First-principles data

Task: estimate the vdW-DF-cx result for VTi2ZrHfN5 in Imm2 (remark: doubtful: it includes the strain energy of another functional's geometry).
Answer: energy of mixing from Zr2Ti2VN5 and Hf2Ti2VN5 in the Imm2 structure -0.714 meV/atom